First-principles data

## InAl3As4 (P-43m), Ta_{In} defect, ordered phase of the alloy
DFT-HSE06 results
shortest Ta–As bond length, q = +2: 2.49 angstrom
off-center distance of the Ta dopant, charge state +2: 0.03 angstrom
shortest Ta–As bond length, q = +1: 2.51 angstrom
off-center distance of the Ta dopant, charge state +1: 0.03 angstrom
shortest Ta–As bond length, q = 0: 2.54 angstrom
off-center distance of the Ta dopant, charge state 0: 0.01 angstrom